(Gd + Ta)-doped rutile TiO2 (16-f.u. cell, Ti sites substituted with 1 Gd and 1 Ta), lowest-energy config. found, stress = 0, SG Cm by r2SCAN+rVV10 (remark: not checked against measurements; the rutile cell can't hold a distortion that may lower it) -> effective co-ordination number of gadolinium 5.9, largest Gd displacement magnitude u_max from ideal positions 0.33 angstrom, mean Ta–X distance (X = bonded atom) 1.980 angstrom, shortest Ta bond length 1.926 angstrom, effective co-ordination number of tantalum 6, largest Ta displacement magnitude u_max from ideal positions 0.08 angstrom
HfO2 in the centrosymmetric orthorhombic Pbcn structure with gadolinium substituting for 6.25% of the cations and fluorine for 3.12% of the anions, stress-free, Hf30Gd2O62F2 SQS supercell, one configuration by r2SCAN+rVV10 -> ECN(Gd) 5.9, average length of bonds to Gd 2.261 angstrom, ECN(Hf) 5.8, average length of bonds to Hf 2.081 angstrom, ECN(O) 2.9, average length of bonds to O 2.084 angstrom
tetragonal P42/nmc Hf0.75Zr0.25O2 with Gd substituting 12.5% of the cation sites and charge-compensating vacancies on 3.12% of the O sites, stress-free, Hf21Zr7Gd4O62 SQS supercell, one configuration by r2SCAN+rVV10 (remark: nearer to cubic than to tetragonal) -> ECN(Gd) 7.8, average length of bonds to Gd 2.351 angstrom, ECN(Hf) 6.7, average length of bonds to Hf 2.143 angstrom, ECN(Zr) 7.1, average length of bonds to Zr 2.160 angstrom